First-principles data

A Ga atom (bonded to 4 O; 2.62 Å from the defect) at an O vacancy (charge 0; the missing O was bonded to 2 In, 1 Ga and 1 Zn; nearest metals In at 1.7 Å, Zn at 1.9 Å, In at 2.5 Å, Ga at 2.6 Å and Zn at 3.5 Å) in amorphous In-Ga-Zn oxide (In:Ga:Zn = 4:2:3) was studied in HSE06 on r²SCAN geometries (remark: such values missed their lab check; a learned potential made the glass; it may ionize in a larger cell; the sign means little, as η is near 1), where its quadrupole interaction constant C_Q of the ⁷¹Ga nucleus equals 27.9 MHz.